DFT results

We ran ωB97M-V/C-PCM//B3LYP-D4 on H3O⁺-mediated Si–N hydrolysis in the SiN_x cluster model Si(NH2)2(OH)-N(SiH3)2 in aqueous acid (3 extra explicit H2O, [etchant] = 1 M, associative pathway) (remark: this method missed its lab check) and found that its ΔG of the reactant complex vs. separated reactants (25 °C) is -15.7 kJ mol⁻¹, its activation free energy from the separated reactants to the first transition state (Si–O bond formation) at 25 °C is 1.7 kJ mol⁻¹, its ΔG for forming the first intermediate, an adduct, from the separate reactants at 25 °C is -12.2 kJ mol⁻¹, its G(TS2, 3 H transfers) − G(separated reactants) at 25 °C is 15.4 kJ mol⁻¹, its ΔG(separated reactants → adduct Int2) at 25 °C is -62.9 kJ mol⁻¹ and its relative Gibbs energy of the third transition state (Si-O bond formation, 25 °C, separated reactants = 0) is -30.4 kJ mol⁻¹.